First-principles data

We ran r2SCAN on a substitutional aluminum impurity at the silicon site in rock-salt silicon carbide (3.7% Al) (remark: doubtful) and found that its density of states N(E) averaged over approximately EF ± 0.4 eV is 0.112 states/eV per atom.

When ZrWN2 (space group P-6) is calculated with PBE, the density of states N(E) averaged over approximately EF ± 0.4 eV is 0.165 states/eV per atom.

We ran PBEsol on a substitutional barium impurity at the cesium site in Cs2Hg3S4 (cesium mercury sulfide) (space group Ibam) (25% Ba) and found that its a is 6.530 angstrom, its b-axis length is 11.15 angstrom, its cell parameter along the c axis is 14.06 angstrom, its average nearest-neighbor distance at the 6-coordinate dopant site is 3.235 angstrom and its ΔV_atom/V_atom is -0.949 %.

We ran PBE+D3(BJ) on CdZnCl4 (space group C2/m) and found that its E_f is -1.2 eV atom⁻¹.